Calculated properties

The (11-20) surface plane of intermetallic Pt2NiCuAl6 (space group P3m1) (6.2 Å film) was studied in MACE-MPA-0 (machine-learned potential), where its surface energy σ equals 1.27 J/m2.